Simulation summary

crystal & symmetry & system & method & result \\
\hline
CoNbTe5 & Cmcm & - & r2SCAN+rVV10 & elastic constant C44 7.1 GPa; elastic constant C55 40.8 GPa; elastic constant C66 10.9 GPa \\
La₃Ni₂Zn₂Si₄ & Immm & - & DFT-r2SCAN & volume-specific absorption cross-section σ_abs/V of a small sphere in H₂O (400–700 nm) 17 μm²/μm³; volume-specific absorption cross-section σ_abs/V of a small sphere in H₂O (700–1350 nm) 7.7 μm²/μm³ \\
Ba₂CuIO₆ & I4/mmm & - & DFT-r2SCAN & interband imaginary permittivity ε″ at 3 eV 0.81; interband imaginary permittivity ε″ at 5 eV 1.8 \\
InGeSe & R3̄m & - & r2SCAN+rVV10 & K0 35 GPa \\
Cs₃K₂AgCl₆ & C2/m & - & r2SCAN+rVV10 & volume per atom 32.9 A^3/atom \\
Ca₂PdZn₂P₃ & P6₃/mmc & - & DFT-r2SCAN & real part of the dielectric function at 633 nm 11; Im(ε) at 633 nm 5.1 \\
Mg₃Ir₂CuIn₃ & P6̄2m & iridium-193 Mössbauer spectra & DFT-r2SCAN & Ir isomer shift relative to Ir metal -0.29 mm/s \\
Ti4InC2Sb & P-6m2 & - & DFT-r2SCAN & g(EF) 0.36 per eV per atom \\
PdSbAs₂ & C2/m & - & DFT-r2SCAN & electric field gradient Vzz at Sb 19.6 ×10²¹ V/m²; η of the EFG at Sb 0.89; Sb NQCC (absolute value) 257 MHz; max. NQR freq. (Sb) 69.3 MHz; electric field gradient Vzz at As -8.94 ×10²¹ V/m²; η of the EFG at As 0.54 \\
Ac₂ScInS₆ & P2₁/c & - & DFT-r2SCAN & Bader partial charge averaged over Sc sites 1.87 e; Bader partial charge averaged over In sites 1.47 e; Bader partial charge averaged over Ac sites 2.13 e; Bader partial charge averaged over S sites -1.27 e \\
Ca2MnPt3Ge4 & P-4m2 & - & DFT-r2SCAN & plasma energy 4.42 eV; RMS Fermi velocity 5.84 ×10⁵ m/s; ρ·λ 15.3 ×10⁻¹⁶ Ω m²; ωp,min 2.47 eV; largest principal value of ωp 5.12 eV; figure of merit ρλ along the optimal transport axis 11.5 ×10⁻¹⁶ Ω m² \\
PaFeSi & Cmcm & - & DFT-r2SCAN & g(EF) 0.66 per eV per atom \\